Within r²SCAN on r²SCAN+rVV10 geometries, a surface N atom (bonded to H and 3 Ti, and to Al of the adsorbate; donating an H bond to N; 0.2 Å above the adsorbate-free surface's top heavy atom) beside intact adsorbed AlEt3 on TiN(111), with a full layer of NH in the places of the next N (coverage 1.08 per nm²) (remark: an idealized termination) is found to have a ground-state Bader charge of N of -1.72 e and a QTAIM charge of N in the presence of the core hole, including the hole's charge of -1.49 e.
Within ωB97M-V//ωB97X-D3(BJ), the gas-phase oxygen transfer Ir(acac)(cod) + N2O → IrO(acac)(cod) + N2 (acac: acetylacetonate, cod: 1,5-cyclooctadiene) (remark: this method missed its lab check on transition metals' reaction enthalpies; strong spin-orbit coupling is left out) is found to have a reaction enthalpy ΔH_r (298 K) of -37.3 kJ mol⁻¹, a reaction Gibbs free energy (T = 100 °C, p = 1 bar) of -48.8 kJ mol⁻¹, a reaction Gibbs free energy (T = 200 °C, p = 1 bar) of -51.5 kJ mol⁻¹, a reaction Gibbs free energy (T = 300 °C, p = 1 bar) of -54.4 kJ mol⁻¹ and a reaction Gibbs free energy (T = 400 °C, p = 1 bar) of -57.2 kJ mol⁻¹.
Al on Hf's site next to Ti on Hf's site in monoclinic HfO2 (P21/c) (charge 0, spin 1/2, about C1 symmetry, nucleus: Ti with 7 O at 1.89 to 2.31 Å, part of the defect, 2.24 Å from the atom with the most spin) was studied in r²SCAN on HSE06 geometries (remark: a lower, rearranged state exists), where its integrated spin magnetization in the atom's Voronoi volume equals -0.023 electrons.
The Co-Mn complex formed by replacing two Cu atoms with one Co and one Mn in Cu (Fm-3m, #225) (108-site supercell) was studied in PBEsol on rescaled r²SCAN geometries (remark: not checked against measurements; only an order of magnitude, with no vibrational entropy), where its base-10 logarithm of the mass-action constant for pair formation at 100 °C (dilute solution, concentrations per host atom) equals 3.6 and its base-10 logarithm of the mass-action constant for pair formation at 400 °C (dilute solution, concentrations per host atom) equals 2.6.
Within PBEsol on r²SCAN+rVV10 geometries, the short-circuited Pt/BaTiO3/Pt heterostructure (tetragonal P4mm film, all layers (001)-oriented) (17 cation planes thick, ending in BaO, fcc Pt strained to fit the film, abrupt single-domain model, with La in place of all the outermost cations at its top interface, polarized away from the top interface) (remark: not checked against measurements) is found to have an electric field across the film thickness (negative when opposing the polarisation) of 0.5 MV/cm.
Within r²SCAN-D4//ωB97X-D3(BJ), the gas-phase abstraction Ir(EtCp)(CO)2 + NH2 → Ir(cyclo[C(CHCH3)CHCHCHCH])(CO)2 + NH3 (remark: the same calculation in ωB97M-V missed its lab check on transition metals' reaction enthalpies) is found to have a reaction enthalpy ΔH_r (298 K) of -85.2 kJ mol⁻¹.
the transition state of the gas-phase protolysis Ni(CH2CHCH2)Cp + PH3 → Ni(PH2)Cp + CH3CHCH2 (singlet path) was studied in ωB97X-D3(BJ), where its abs(ν_imag) equals 1438 cm⁻¹ and its Hirshfeld partial charge summed over the first reactant's atoms equals -0.08 e.
Within r²SCAN + harmonic transition-state theory, F migration by the interstitial mechanism in Ta5N6 (P63/mcm) (in the fastest direction, along [001]) (remark: not checked against measurements; the real crystal is probably full of vacancies, unlike this ideal one; one saddle of the network is mostly a move of host atoms, with an assumed prefactor; most of the impurity would be trapped at vacancies, so a measured diffusivity would be lower) is found to have a common logarithm of the diffusion constant in m² s⁻¹ at 100 °C of -40.1, a common logarithm of the diffusion constant in m² s⁻¹ at 400 °C of -25.3, a common logarithm of the diffusion constant in m² s⁻¹ at 800 °C of -18.4, an apparent activation energy of the diffusion coefficient at 400 °C of 2.46 eV and a common logarithm of the diffusion frequency factor D₀ in m²/s at 400 °C of -6.9.
the gas-phase protolysis Mo(CH2CHCH2)Cp(CO)2 + HBr → MoCpBr(CO)2 + CH3CHCH2 was studied in transition-state theory with Eckart tunneling on r²SCAN-D4//ωB97X-D3(BJ) (remark: the same calculation in ωB97M-V missed its lab check on rates), where its log10 rate constant (cm3 molecule-1 s-1, 100 °C, high-P limit) equals -20.4, its log10 rate constant (cm3 molecule-1 s-1, 200 °C, high-P limit) equals -19.0, its log10 rate constant (cm3 molecule-1 s-1, 300 °C, high-P limit) equals -18.0 and its log10 rate constant (cm3 molecule-1 s-1, 400 °C, high-P limit) equals -17.3.
Within r²SCAN+rVV10 on rev-vdW-DF2 geometries, an ordered monolayer of the sulfonic acid C4H10O3S (R-SO3H → RSO3* + H*, R = butyl, H* on a surface anion) on bare tetragonal SrTiO3(001), TiO2-ended (4.95 molecules per nm², 3 per cell) (remark: not checked against measurements) is found to have a ΔE_rxn per molecule (vs uncoated surface + gas, negative if favourable) of -2.56 eV.
polar orthorhombic (Pca21) ZrO2 with C on 3.12% of the anion sites and compensating vacancies on 3.12% of the O sites (stress-free, Zr32C2O60 cell, lowest unconstrained path found for polarization reversal in 32 formula units) was studied in HSE06 on r²SCAN+rVV10 geometries, where its computed VBM–CBM gap (at the transition state) equals 2.93 eV.
the gas-phase protolysis Ti(CH3)2Cp2 + N2H4 → Ti(NH2NH)(CH3)2Cp + CpH was studied in transition-state theory with Eckart tunneling on ωB97M-V//ωB97X-D3(BJ) (remark: this method missed its lab check on rates), where its log₁₀ reaction probability per collision (100 °C, high-pressure limit) equals -17.7, its log₁₀ reaction probability per collision (200 °C, high-pressure limit) equals -15.1, its log₁₀ reaction probability per collision (300 °C, high-pressure limit) equals -13.3 and its log₁₀ reaction probability per collision (400 °C, high-pressure limit) equals -12.0.